[RPBE//r2SCAN+rVV10] low-cristobalite SiO2(101) carrying 4.9 NH2 per 100 Å², reaction N-H* + BCl3 → N-BCl2* + HCl (first ligand exchange), 1.63 nm² cell (remark: not checked against measurements; the surface is metastable, as it has a lower form): initial-state adsorption energy ΔE_ads (negative if energetically favourable) = -0.69 eV, reaction energy with reactants and products at infinite separation = -0.20 eV, E(separated products) − E(separated reactants) at the best site found = -0.29 eV, ΔE_rxn from separated reactants to products still adsorbed on the surface = -0.37 eV, desorption energy of the gas-phase product = 0.17 eV